Computed values

With HSE06 hybrid DFT, we obtain for orthorhombic ScAuSnS4 (Imma, No. 74) a density ρ of 5.289 g/cm³, a nearest-neighbor distance averaged over all atoms of 2.505 Å, a lattice constant a of 7.542 Å, a lattice parameter b of 7.599 Å, a lattice parameter c of 10.71 Å and an average distance from the Au site to its 4 nearest neighbors of 2.487 Å.
With GGA-PBEsol, we obtain for B2 AgSc (Pm-3m, No. 221) (ε_biax = -0.5% in the (001) plane) a density ρ of 6.568 g/cm³, a nearest-neighbor distance averaged over all atoms of 2.928 Å, a shortest Ag–X distance (X in the first shell) of 2.928 Å, a largest Ag–ligand distance in the first coordination shell of 2.928 Å and an ε⊥ (normal to the (001) plane) of 0.820 %.